Calculations on hydrogen interstitial defect in amorphous In-Ga-Zn oxide of metal composition In:Ga:Zn = 3:1:1 (168-atom sample no. 2) with DD-PBE0 (remark: a learned potential made the glass; the activation energy is too high, to judge by measurements; the highest saddle's energy is only estimated) yield an E_m (long-range, from the deepest site), q = +1 of 1.47 eV. Calculations on V_O in a-InGaZnO4 (168-atom sample no. 5) with HISS (remark: a learned potential made the glass; not checked against measurements; corrected for the glass's own relaxation) yield an E_m (long-range, from the deepest site), q = +2 of 1.23 eV. With DD-PBE0, we obtain for O-vacancy defect in a-In-Ga-Zn-O of metal composition In:Ga:Zn = 1:4:1 (atomic) (174-atom sample no. 8) (remark: a learned potential made the glass; not checked against measurements) an E_m (long-range, from the deepest site), q = +2 of 1.44 eV. With HISS, we obtain for hydrogen interstitial defect in amorphous In-Ga-Zn oxide of metal composition In:Ga:Zn = 2:1:2 (161-atom sample no. 6) (remark: a learned potential made the glass; the activation energy is too high, to judge by measurements) an E_m (long-range, from the deepest site), q = +1 of 1.60 eV. With HISS, we obtain for interstitial H in amorphous In-Ga oxide (In:Ga = 2:1) (mean over samples) (remark: a learned potential made the glass; the activation energy is too high, to judge by measurements) an E_m (long-range, from the deepest site), q = +1 of 1.44 eV. With DFT-r2SCAN, we obtain for interstitial hydrogen in amorphous indium gallium oxide (In:Ga = 1:5) (mean over samples) (remark: a learned potential made the glass; the activation energy is too high, to judge by measurements) an E_m (long-range, from the deepest site), q = +1 of 1.43 eV. Calculations on hydrogen interstitial defect in amorphous In-Ga-Zn oxide of metal composition In:Ga:Zn = 2:1:3 (162-atom sample no. 4) with DD-PBE0 (remark: a learned potential made the glass; the activation energy is too high, to judge by measurements; the highest saddle's energy is only estimated) yield an E_m (long-range, from the deepest site), q = +1 of 1.33 eV. Calculations on hydrogen interstitial defect in amorphous In-Ga-Zn oxide of metal composition In:Ga:Zn = 2:3:1 (174-atom sample no. 1) with DFT-r2SCAN (remark: a learned potential made the glass; the activation energy is too high, to judge by measurements) yield an E_m (long-range, from the deepest site), q = +1 of 1.36 eV. With HISS, we obtain for vacant O site in amorphous Ga–Zn oxide (Ga:Zn = 1:1) (mean over samples) (remark: a learned potential made the glass; not checked against measurements) an E_m (long-range, from the deepest site), q = +2 of 2.05 eV. Calculations on hydrogen interstitial defect in amorphous In-Ga-Zn oxide of metal composition In:Ga:Zn = 1:3:6 (154-atom sample no. 7) with DD-PBE0 (remark: a learned potential made the glass; the activation energy is too high, to judge by measurements) yield an E_m (long-range, from the deepest site), q = +1 of 1.23 eV. With DFT-HSE06, we obtain for O-vacancy defect in a-In-Ga-Zn-O of metal composition In:Ga:Zn = 5:1:6 (atomic) (162-atom sample no. 7) (remark: a learned potential made the glass; not checked against measurements; the highest saddle's energy is only estimated; corrected for the glass's own relaxation) an E_m (long-range, from the deepest site), q = +2 of 1.29 eV. With DFT-r2SCAN, we obtain for O-vacancy defect in a-In-Ga-Zn-O of metal composition In:Ga:Zn = 5:1:3 (atomic) (168-atom sample no. 3) (remark: a learned potential made the glass; not checked against measurements) an E_m (long-range, from the deepest site), q = +2 of 1.62 eV.